compound & system & functional & remark & result \\
\hline
non-crystalline HfO$_2$ with an areal fluorine density of 6.7 atoms nm⁻² & reaction [C2H6N]* + MoCl5 → Cl* + [C2H6N]MoCl4 at a full inhibitor layer of (dimethylamino)trimethylsilane (bound by SiMe3(NMe2) + F* → C2H6N* + SiC3H9F; 2.5 per nm²), 1.19 nm² cell & HSE06-D3(BJ)//r²SCAN+rVV10 & not checked against measurements; one patch of a glass that a learned potential made; other bonds change too; the slab has a lower form & reaction energy (from the separated reactants to the separated products) -1.01 eV \\
amorphous MoO$_3$ with an OH density of 4.1 nm⁻², as a model of native Mo oxide & reaction RuCp2 → Ru(C5H5)* + C5H5* (RuCp2 = bis(cyclopentadienyl)ruthenium), 1.46 nm² cell & r²SCAN+rVV10 & not checked against measurements; one patch of a glass that a learned potential made & reaction energy (from the separated reactants to the adsorbed products) 1.61 eV \\
bare Cu(111) & reaction TiI4 → TiI3* + I* at a full inhibitor layer of butanethiol (bound by BuSH → C4H9S* + ½ H2; 6.1 per nm²), less one molecule per cell,, 1.48 nm² cell & r²SCAN+rVV10 & not checked against measurements; includes a rearrangement of the surface; other bonds change too; the inhibitors move aside, over an unknown barrier & reaction energy (from the separated reactants to the adsorbed products) -0.49 eV \\
bare TiN(100) & reaction [C2H5S]* + Mo(CO)6 → [C2H5S]Mo(CO)5* + CO at a full inhibitor layer of ethanethiol (bound by EtSH → C2H5S* + ½ H2; 5.0 per nm²), 1.78 nm² cell & rev-vdW-DF2//r²SCAN+rVV10 & not checked against measurements; other bonds change too & reaction energy (from the separated reactants to the adsorbed products) 0.79 eV; reaction energy (from the separated reactants to the separated products) 0.80 eV \\
amorphous SiO2 with 4.1 OH per nm² & reaction CoCp(CO)2 → Co(C5H5)(CO)* + CO (CoCp(CO)2 = dicarbonyl(cyclopentadienyl)cobalt) at a full inhibitor layer of acetic acid (bound by AcOH + OH* → C2H3O2* + H2O; 3.4 per nm²), less one molecule per cell,, 1.45 nm² cell & HSE06-D3(BJ)//r²SCAN+rVV10 & not checked against measurements; one patch of a glass that a learned potential made; the slab has a lower form & reaction energy (from the separated reactants to the adsorbed products) 1.16 eV; reaction energy (from the separated reactants to the separated products) 1.38 eV \\
β-Si3N4(0001) with 6.0 OH and 6.0 NH per nm², carrying the product of O-H* + Ru(PhEt)(Et-chd) → O-Ru(PhEt)(Et-chd·H)* & reaction Ru(PhEt)(Et-chd·H)* + H2 → Ru(Et-chd·H)(H2)* + PhEt (with further changes of bonds), 1.50 nm² cell & HSE06-D3(BJ)//r²SCAN+rVV10 & not checked against measurements; other bonds change too; the slab has a lower form & reaction energy (from the separated reactants to the separated products) -0.25 eV \\
bare Ru(0001) & reaction C3H4F3S* → C3H4F3* + S* at a full inhibitor layer of CF3C2H4SH (bound by CF3C2H4SH → C3H4SF3* + ½ H2; 5.7 per nm²), 1.57 nm² cell & r²SCAN+rVV10 & this method missed its lab check on layers' densities and losses; the products may lie far above their lowest places & reaction energy (to the adsorbed products) 0.42 eV \\
bare cubic TaN(100), distorted & reaction HfCp(OMe)3 → C8H13HfO3* + H* (by C-H scission, on the surface's metal atoms; HfCp(OMe)3 = (cyclopentadienyl)trimethoxohafnium), 1.54 nm² cell & rev-vdW-DF2//r²SCAN+rVV10 & not checked against measurements; a structure isn't fully relaxed; its electronic state is in doubt; the ideal slab's distortion is peculiar to this cell & reaction energy (from the separated reactants to the adsorbed products) -4.13 eV \\
Mo(110), with half a layer of O in threefold hollows (2×1) & reaction HfCp(NMe2)3 → C11H22HfN3* + H* (by C-H scission, on the surface's metal atoms; HfCp(NMe2)3 = (cyclopentadienyl)tris(dimethylamido)hafnium), 1.12 nm² cell & RPBE//r²SCAN+rVV10 & not checked against measurements; other bonds change too & reaction energy (from the separated reactants to the adsorbed products) 1.51 eV \\
clean tungsten (110) surface & reaction MoF6 → MoF5* + F* at a full inhibitor layer of aniline (bound by aniline → C6H6N* + ½ H2; 2.7 per nm²), less one molecule per cell,, 1.48 nm² cell & rev-vdW-DF2//r²SCAN+rVV10 & not checked against measurements & reaction energy (from the separated reactants to the adsorbed products) -4.15 eV \\
Si(100)-(2×1) with Cl-Si-Si-Cl surface dimers (one Cl per dimer atom) & reaction Cl* + HfCp(NMe2)3 → NMe2* + Hf(C5H5)Cl(NMe2)2 (HfCp(NMe2)3 = (cyclopentadienyl)tris(dimethylamido)hafnium), 1.18 nm² cell & r²SCAN+rVV10 & not checked against measurements & reaction energy (from the separated reactants to the adsorbed products) -1.37 eV; reaction energy (from the separated reactants to the separated products) -0.90 eV; desorption energy of the gaseous product 0.48 eV \\
product state of O-H* + Mo(C$_6$H$_6$)$_2$ → O-Mo(C$_6$H$_6$)(C$_6$H$_6$·H)* on amorphous Ta$_2$O$_5$ with 4.7 OH per nm² & reaction Mo(C6H6)(C6H6·H)* + H2 → Mo(C6H6·H)(H2)* + C6H6 (with the co-reactant's H-H bond parted), 1.27 nm² cell & r²SCAN+rVV10 & not checked against measurements; one patch of a glass that a learned potential made; the slab has a lower form & reaction energy (from the separated reactants to the separated products) 1.09 eV \\
bare NiAl(110) & reaction [C6H6N]* + Ru(EtCp)2 → EtCp* + [C6H6N]Ru(EtCp) (Ru(EtCp)2 = bis(ethylcyclopentadienyl)ruthenium) at a full inhibitor layer of aniline (bound by aniline → C6H6N* + ½ H2; 4.3 per nm²), less one molecule per cell,, 0.92 nm² cell & rev-vdW-DF2//r²SCAN+rVV10 & not checked against measurements & reaction energy (from the separated reactants to the separated products) 2.68 eV \\
wurtzite CoO(0001) with 5.7 bridging OH per nm² (a model of native cobalt oxide) & reaction Mo(PhEt)2 → Mo(PhEt)* + PhEt (Mo(PhEt)2 = bis(ethylbenzene)molybdenum), 1.40 nm² cell & HSE06-D3(BJ)//r²SCAN+rVV10 & not checked against measurements & reaction energy (from the separated reactants to the adsorbed products) -0.62 eV; reaction energy (from the separated reactants to the separated products) 0.22 eV; desorption energy of the gaseous product 0.84 eV \\